orthorhombic Fe2GaSc [Pmma]
functional: DFT-r2SCAN
ΔEf: -0.27 eV atom⁻¹

CaZr2N3 [Immm]
functional: DFT-r2SCAN
ΔEf: -1.62 eV atom⁻¹

hexagonal Ba3MnO9Ti2 [P63mc]
functional: r²SCAN+U
ΔEf: -3.13 eV atom⁻¹

triclinic Zn2(BO3)(OH)·H2O [P1]
functional: r²SCAN+rVV10
ΔEf: -1.62 eV atom⁻¹